First-principles data

derived from VASP (r²SCAN) and from the RPA on formation and cohesion (on r²SCAN's orbitals) gives YScSi [I4/mmm] an excess of the RPA's formation energy over the functional's of 0.036 eV per atom. derived from ABINIT (r²SCAN) and from the RPA on formation and cohesion (on r²SCAN's orbitals) predicts that tetragonal copper cadmium germanium selenide has an excess of the RPA's formation energy over the functional's of -0.016 eV per atom. derived from VASP (r²SCAN) and from the RPA on formation and cohesion (on r²SCAN's orbitals) gives Zr2AuBe2 [P4/mbm] an excess of the RPA's formation energy over the functional's of 0.02 eV per atom. derived from ABINIT (r²SCAN) and from the RPA on formation and cohesion (on r²SCAN's orbitals) gives CuTaNbS4 [P3m1] an excess of the RPA's formation energy over the functional's of 0.032 eV per atom. derived from our DFT code (r²SCAN) and from the RPA on formation and cohesion (on r²SCAN's orbitals) gives Ti6BAs2 [P-62m] an excess of the RPA's formation energy over the functional's of 0.054 eV per atom. derived from our DFT code (r²SCAN) and from the RPA on formation and cohesion (on r²SCAN's orbitals) gives Sc3GeSe2 [Immm] an excess of the RPA's formation energy over the functional's of 0.063 eV per atom. derived from our DFT code (r²SCAN) and from the RPA on formation and cohesion (on r²SCAN's orbitals) gives antifluorite Ag2Te [Fm-3m] an excess of the RPA's formation energy over the functional's of 0.021 eV per atom. derived from our DFT code (r²SCAN) and from the RPA on formation and cohesion (on r²SCAN's orbitals) predicts that Cs2Ni3S4 [Fmmm] has an excess of the RPA's formation energy over the functional's of 0.05 eV per atom. derived from our DFT code (r²SCAN) and from the RPA on formation and cohesion (on r²SCAN's orbitals) predicts that defect chalcopyrite HgGa2Te4 [I-4] has an excess of the RPA's formation energy over the functional's of 0.003 eV per atom. derived from our DFT code (r²SCAN) and from the RPA on formation and cohesion (on r²SCAN's orbitals) gives YMoN3 [C2/c] an excess of the RPA's formation energy over the functional's of 0.236 eV per atom. derived from our DFT code (r²SCAN) and from the RPA on formation and cohesion (on r²SCAN's orbitals) predicts that Ag2HfS3 [Cmce] has an excess of the RPA's formation energy over the functional's of 0.057 eV per atom. derived from ABINIT (r²SCAN) and from the RPA on formation and cohesion (on r²SCAN's orbitals) predicts that KCu4Se3 [P4/mmm] has an excess of the RPA's formation energy over the functional's of -0.031 eV per atom.